First-principles data

At the HSE06 (relaxed in HSE06) level, the molecular N₂ interstitial defect in amorphous InGaO (In/Ga = 1/1) (vs. gas-phase N₂, Fermi level set to the CB edge, site by a void, relaxed structure for q = 0: N₂ molecule, zero metal coordination on each N) (remark: a learned potential made the glass; not checked against measurements; without dispersion; one site in one model) shows a defect formation energy E^f[X^q] for q = 0 of 2.14 eV. At the optB88-vdW//rev-vdW-DF2 level, cyclic surface species [CH(SiCl₂)CHCHCHCH] on the Si termination of NiSi₂(111) (remark: the same calculation in rev-vdW-DF2 missed its lab check) shows a formation energy with HCl(g), SiH₄(g), CH₄(g) and H₂(g) as reference species of 2.39 eV. According to RPBE on r2SCAN geometries, a neutral vacant molybdenum site in MoP (space group P-6m2) (rich conditions defined by equilibrium with the elemental solids or by vacancy formation energies falling to zero, other intermetallic or compound phases disregarded) (remark: not checked against measurements) has a defect formation energy (Mo-rich) of 2.08 eV and a defect formation energy (P-rich) of 0.82 eV. According to HISS, interstitial H near the HfO₂/Si(001) interface (0.9 Å into the Si from interface 1, the upper (001) face of Si against HfO2, bonded to 1 O at charge +1, bonded to 1 Si at charge -1, Fermi level at the VBM of Si, against H2 molecules) (remark: one site in one model; its depth differs with its charge; not checked against measurements) has an E^f (q = +1) of -0.32 eV. According to rev-vdW-DF2, CH3CHCH adsorbed on Sc/Si-terminated ScSi(010) (axes c < a < b) (remark: this method missed its lab check; the program warned about an electronic state) has a formation energy w.r.t. CH₄(g) + H₂(g) of 2.40 eV. At the DFT (r2SCAN) level, interstitial hydrogen near the interface between amorphous HfO₂ and the underlying amorphous In₃GaZn₂O₈ (on the a-In₃GaZn₂O₈ side, 6.3 Å from interface 1, bonds: 1 O at charge +1, 2 In at charge -1, Fermi level at the valence band maximum of a-In₃GaZn₂O₈, chemical potential from H₂ molecules) (remark: one site in one model; its depth differs with its charge; not checked against measurements) shows an E^f (q = -1) of 2.71 eV. At the r2SCAN+rVV10//rev-vdW-DF2 level, WI₂ adspecies on the Si termination of tetragonal WSi₂(112) (remark: the same calculation in rev-vdW-DF2 missed its lab check; some starts fell apart, so it may be short-lived) shows a formation energy relative to W(s), HI(g) and H₂(g) of -3.02 eV. At the rev-vdW-DF2 level, SiIN(C(CH₃)(NCH₃))(CH₃) on NiSi(111) with mixed Ni–Si termination (remark: this method missed its lab check) shows an E_f vs. CH₄(g), NH₃(g), SiH₄(g), HI(g) and H₂(g) of 1.22 eV. At the RPBE level, Ru_ad on hcp Ru(11-20) (larger supercell (160 sites), unreconstructed surface) (remark: not checked against measurements; uses lower magnetic states in which it wasn't relaxed; this ideal face wouldn't be stable in equilibrium) shows an energy of formation, E_f, measured from the bulk of 0.15 eV. At the hybrid DFT (HSE06) level, H_i defect in amorphous In-Ga-Zn oxide, cation ratio In:Ga:Zn = 1:2:1 (site-averaged, Fermi level at the conduction band minimum (n-type limit), ½H₂ reference) (remark: a learned potential made the glass; not checked against measurements) shows a defect formation energy E^f[X^q] for q = +1 of -0.47 eV and a defect formation energy ΔEf(q = -1) with q = -1 limited to hydride geometries of 0.84 eV. According to hybrid DFT (HSE06), F_i defect in amorphous In-Ga-Zn oxide, cation ratio In:Ga:Zn = 2:3:1 (fluoride when the charge is -1, F bridging Zn, In and In at 2.14, 2.20 and 2.29 Å respectively, Fermi level at the CB minimum, chemical potential set by ½F₂) (remark: a learned potential made the glass; not checked against measurements; one site in one model) has a defect formation energy E^f[X^q] for q = -1 of -3.49 eV. According to DD-PBE0, Cl on O's site in amorphous InGaZnO4 of low density (5.24 g/cm³) (at an O site originally bonded to Ga at 1.82 Å, Zn at 1.90 Å, In at 2.11 Å, Fermi level at the conduction band minimum, against ½Cl2 and ½O2) (remark: a learned potential made the glass; not checked against measurements; one site in one model; the ion has left its site, so it's more like an interstitial near a neutral vacancy) has a defect formation energy E^f[X^q] for q = -1 of 1.67 eV. At the rev-vdW-DF2 level, adsorbed Rh(C₂H₅)F on Al/Rh-terminated RhAl(110) (remark: this method missed its lab check) shows a formation energy (reference phases: Rh(s), CH₄(g), HF(g), H₂(g)) of 1.34 eV. According to RPBE//rev-vdW-DF2, the surface ring cyclo[CH₂CH₂CHCHCH] on Si-terminated PtSi(011) (in the setting with b < a < c) (remark: the same calculation in rev-vdW-DF2 missed its lab check) has a formation energy w.r.t. CH₄(g) + H₂(g) of 5.07 eV. According to optB88-vdW//rev-vdW-DF2, SiH/MoSi₂(10-11) (hexagonal phase, Si termination) (remark: the same calculation in rev-vdW-DF2 missed its lab check) has a formation energy w.r.t. SiH₄(g) + H₂(g) of -0.71 eV. According to optB88-vdW//rev-vdW-DF2, the SiHOC(CH₃)(CHC(CH₃)(O)) surface species on Mo(111) (remark: the same calculation in rev-vdW-DF2 missed its lab check) has a formation energy with CH₄(g), H₂O(g), SiH₄(g) and H₂(g) as reference species of 0.85 eV. At the RPBE//rev-vdW-DF2 level, SiHCl2 adsorbed on Si-terminated HfSi(210) (axes b < c < a) (remark: the same calculation in rev-vdW-DF2 missed its lab check) shows a reaction energy to form it from the gases HCl, SiH₄ and H₂ of -2.15 eV. At the RPBE//rev-vdW-DF2 level, cyclo[C(CH2CH3)CH2CH2CHCH] adsorbed on Rh(111) (remark: the same calculation in rev-vdW-DF2 missed its lab check) shows a formation energy w.r.t. CH₄(g) + H₂(g) of 7.34 eV. According to hybrid DFT (HSE06), O_i in a-In-Ga-O (In:Ga = 2:1) (peroxo site, q = 0 geometry: d(O–Ga) = 1.88 Å, d(O–In) = 2.39 Å, d(O′–Ga) = 1.90 Å, d(O′–In) = 2.23 Å, EF = EC, vs. ½O₂) (remark: a learned potential made the glass; not checked against measurements, and a related check on crystals missed; a single hole may be bound too weakly; one site in one model; a lower form of another sort isn't counted) has a defect formation energy E^f[X^q] for q = -1 of 0.72 eV. At the rev-vdW-DF2 level, adsorbed CH₃NC(CH₃)NC on Al/Ni-terminated NiAl(110) (remark: this method missed its lab check) shows a reaction energy to form it from the gases CH₄, NH₃ and H₂ of 4.82 eV. According to hybrid DFT (HSE06), the V_O+H complex in a-InZnO with In:Zn = 1:3 (mean over sites, EF = Ec, versus ½O₂ and ½H₂) (remark: a learned potential made the glass; not checked against measurements; some of its traps are shallow in r2SCAN, and may ionise in a larger cell) has a defect formation energy E^f[X^q] for q = -1 of 4.90 eV. According to RPBE//rev-vdW-DF2, CH adsorbed on N-terminated ε-TaN(10-11) (remark: the same calculation in rev-vdW-DF2 missed its lab check) has a formation energy w.r.t. CH₄(g) + H₂(g) of 0.55 eV. According to rev-vdW-DF2, Al(Me-amd)Cl adsorbed on Al/Ir-terminated IrAl(110) (Me-amd: N,N'-dimethylacetamidinate) (remark: this method missed its lab check) has a formation energy (reference states: Al(s), CH₄(g), NH₃(g), HCl(g), H₂(g)) of -0.06 eV. At the rev-vdW-DF2 level, the Mo₂N(001) slab (β phase, Mo/N termination) with Mo(NH)Br adsorbed (remark: this method missed its lab check) shows a formation energy (reference phases: Mo(s), HBr(g), NH₃(g), H₂(g)) of -1.83 eV.